Simulation summary

At the r²SCAN ΔSCF level, F on O's site next to Zn on Al's site in alpha-Al2O3 (R-3c) (charge 0, atom: Al with 5 O at 1.84 to 1.95 Å and 1 F at 1.89 Å, 1.9 Å from the defect) (remark: such values missed their lab check, which had only other elements) shows an Al 2p BE shift vs. pristine crystal of 0.43 eV, an initial-state term of ΔE$_{B}$(Al 2p) (defective minus perfect crystal) of 0.38 eV and a final-state term of the Al 2p CLS (referenced to the defect-free bulk) of 0.05 eV.

According to HSE06 ΔSCF on r²SCAN geometries, Mg replacing Al next to a N vacancy defect (Mg$_\text{Al}$–Vac$_\text{N}$) in wurtzite AlN (charge +2, atom: Al with 4 N at 1.83 to 2.20 Å and 1 Al at 2.63 Å, 2.6 Å from the defect) (remark: such values missed their lab check, which had only other elements) has an Al 2p BE shift vs. pristine crystal of 1.43 eV.

At the HSE06 ΔSCF level, an Al atom (bonded to 5 O at 1.82 to 2.06 Å; 2.3 Å from the defect's centre; 5.5 Å into the amorphous Al2O3 from the interface) at an O vacancy (charge +2; 4.2 Å into the amorphous Al2O3 from the interface) in a stack of Al$_{2}$O$_{3}$ on In$_{3}$GaZn$_{2}$O$_{8}$ (both amorphous) (remark: atoms' shifts narrowly missed their lab check; one small model of the interface; includes a wider rearrangement of the stack; the frozen core made Al's shifts 12% off in test molecules) shows a ΔBE (Al 2p, same atom, with defect minus without) of 0.74 eV.

At the PBEsol ΔSCF on HSE06 geometries level, an Al atom (bonded to 6 O at 1.85 to 2.04 Å; 2.5 Å into the amorphous Al2O3 from the interface) in a stack of Al$_{2}$O$_{3}$ on InGaZnO$_{4}$ (both amorphous) (remark: atoms' shifts narrowly missed their lab check; one small model of the interface; the frozen core made Al's shifts 12% off in test molecules) shows an Al 2p CLS vs. mean BE inside a-Al$_{2}$O$_{3}$ of -0.18 eV, an initial-state component of the aluminum 2p chemical shift from the mean peak position inside the amorphous Al$_{2}$O$_{3}$ of -0.04 eV and a final-state screening component of the Al 2p XPS shift from the mean line in the bulk-like region of the amorphous Al$_{2}$O$_{3}$ of -0.14 eV.

According to HSE06 ΔSCF, an Al atom (bonded to 4 O at 1.73 to 1.96 Å; 2.2 Å from the defect's centre; 1.7 Å into the amorphous Al2O3 from the interface) at an O vacancy (charge +2; 3.3 Å into the amorphous Al2O3 from the interface) in a stack of Al2O3 on cation-terminated In0.5Ga0.5As(001) (remark: atoms' shifts narrowly missed their lab check; one small model of the interface; the alloy is an ordered stand-in; the frozen core made Al's shifts 12% off in test molecules) has an E$_{B}$ − ⟨E$_{B}$⟩ for Al 2p (average taken inside the amorphous Al$_{2}$O$_{3}$ without the defect) of 1.30 eV.

According to HSE06 ΔSCF, an Al atom (bonded to 4 O at 1.77 to 1.98 Å and 1 Si at 2.58 Å; 1.5 Å from the defect's centre; 0.2 Å into the amorphous Al2O3 from the interface) at an O vacancy (charge 0; 0.5 Å into the amorphous SiO2 from the interface) in a stack of amorphous Al2O3 on amorphous SiO2 (remark: atoms' shifts narrowly missed their lab check; one small model of the interface; the frozen core made Al's shifts 12% off in test molecules) has a ΔBE (Al 2p, same atom, with defect minus without) of 0.06 eV.

According to HSE06 ΔSCF, an Al atom (bonded to 3 O at 1.77 to 1.81 Å and 1 N at 1.89 Å; 1.0 Å into the amorphous Al2O3 from the interface at the N face (000-1) of Al0.25Ga0.75N) in a stack of Al$_{2}$O$_{3}$ film on the Al$_{0.25}$Ga$_{0.75}$N(0001) substrate (remark: atoms' shifts narrowly missed their lab check; one small model of the interface; the glass has partly ordered; the frozen core made Al's shifts 12% off in test molecules; includes this model's interface dipole) has an Al 2p BE shift (reference: mean peak position inside the Al$_{0.25}$Ga$_{0.75}$N) of 1.01 eV.